First-principles data

Q: What does PET-MAD-S 1.6 (machine-learned potential) give for the (010) Ta2WCN2 surface (Amm2) (slab thickness = 8.8 Å)?
A: The E_surf is 3.42 J m⁻².